First-principles data

gallium monosulfide, two-dimensional crystal, +1.2% biaxial strain in its plane by r2SCAN (remark: without LO-TO splitting) => maximum zone-center phonon frequency (no LO-TO splitting) 365 cm^-1
ordered MoS0.75Te1.25 [#6], -1.5% biaxial strain in the (001) plane by PBE+D3(BJ) => total energy per atom referenced to zero strain 6.298 meV atom⁻¹, ⟨σ∥⟩ (tension positive) -2.983 GPa
Al2B3GaSb6 [#156] by PBEsol => lowest optical phonon frequency at Γ (imaginary shown as negative) 30.48 cm^-1
SnGeSiO6 [P2] by r2SCAN => E_form -2.05 eV atom⁻¹
AgCoCu2 [#12], +3% biaxial strain in the (001) plane, other dimensions held by LDA => near-Fermi-level density of states (DOS, window half-width ≈ 0.2 eV) 1.061 states/eV per atom, ⟨vF⟩ 2.558 10⁵ m/s, electron spin polarization in an energy window around EF -68.15 %, maximum site-projected spin moment 1.602 μB
ordered Hf0.5Ti0.5SSe, two-dimensional crystal, +0.5% uniaxial strain along a shortest lattice vector by PBE => calculated band gap Eg 0.17 eV
CdPb3Te4 [#139] by LDA (remark: doubtful: it includes the strain energy of another functional's geometry) => energy relative to the P4/mmm ordering -1.008 meV atom⁻¹
Ir2NiPtSi4 [#6] by vdW-DF-C09 => volume 14.0 A^3/atom
Cu3ScSe3 [#148], +3% biaxial strain in the (0001) plane, other dimensions held by PET-OMAD-S (machine-learned potential) => total energy per atom referenced to zero strain 16.08 meV atom⁻¹, ⟨σ∥⟩ (tension positive) 4.476 GPa
Ag5PdSn2 [#25], +2% biaxial strain in the (100) plane by PBE (remark: doubtful) => near-Fermi-level density of states (DOS, window half-width ≈ 0.2 eV) 0.280 states/eV per atom, total energy per atom referenced to zero strain 5.497 meV atom⁻¹
Cs4I3PSn [#187], +1.5% uniaxial strain along [0001], other dimensions held by PBE (remark: doubtful) => total energy per atom referenced to zero strain 1.810 meV atom⁻¹
F6VZr [#139] by BLYP => maximum site-projected spin moment 2.539 μB
sudburyite (PdSb) [P63/mmc], started as P63/mmc by PBEsol => near-Fermi-level density of states (DOS, window half-width ≈ 0.2 eV) 0.466 states/eV per atom, ⟨vF⟩ 7.599 10⁵ m/s, Hill shear modulus 34.51 GPa, Hill-averaged Young's modulus 94.61 GPa, elastic constant C11 159.6 GPa, elastic constant C12 114.4 GPa
hexagonal diamond (carbon), +1.6% biaxial strain in the (0001) plane by RPBE => calculated smallest valence-to-conduction band gap at the same k-point 4.705 eV [expt.: unstrained C (diamond): smallest direct gap = 7.3 eV (E0' transition)]
Hf2Ti3MoN6 [Cm] by PBEsol => near-Fermi-level density of states (DOS, window half-width ≈ 0.4 eV) 0.409 states/eV per atom
ordered AlIn0.5Ga0.5O3 [#146], +1% biaxial strain in the (0001) plane by SevenNet-0 (machine-learned potential) => total energy per atom referenced to zero strain 2.608 meV atom⁻¹, ⟨σ∥⟩ (tension positive) 4.146 GPa
CdN2RbSc [#115], on the lattice of RbMgScN2 by PBE => mh* (harmonic average over directions) 1.478 m_e
bismuth sulphide [#166] by PBE => calculated band gap Eg 0.54 eV [expt.: Bi2S3 (Pnma): band gap = 1.3 eV (direct)]
BiSbSe3 [#71] by PBEsol => E_form -0.13 eV atom⁻¹
C3NbTaTi [#107], -0.5% uniaxial strain along [110] by PBE => volume 10.9 A^3/atom
MgS2TeZn2 [#44] by PBEsol+D3 => conduction-band effective mass 0.16 m_e
Ti2SiGeO8 [Immm], +0.5% biaxial strain in the (001) plane by PBEsol => calculated smallest valence-to-conduction band gap at the same k-point 1.128 eV
vacancy-ordered double perovskite Cs2TeCl6 [Fm-3m], +2% biaxial strain in the (001) plane by PET-MAD-S 1.6+D3(BJ) (machine-learned potential) => total energy per atom referenced to zero strain 1.229 meV atom⁻¹, ⟨σ∥⟩ (tension positive) 0.326 GPa
BaF6FeLi [#163] by r2SCAN => calculated band gap on the k-point mesh, which may exceed the true gap (0 if below 0.1 eV) 2.83 eV